CuAl2-type iron digermanide (101) was studied in r2SCAN meta-GGA, where its E_surf equals 1.04 J m-2. Within r2SCAN meta-GGA, trigonal ErCuZn₂O₄ (101̄3) (#164) is found to have an E_surf of 1.19 J m-2. The (151) surface of ScTi2Al3 (Cmmm) was studied in DFT (PBEsol), where its E_surf equals 1.74 J m-2. The (11-2) surface of Cu16Cd8RuSi7Te8S24 (Cm) was studied in r2SCAN meta-GGA, where its E_surf equals 0.46 J m-2.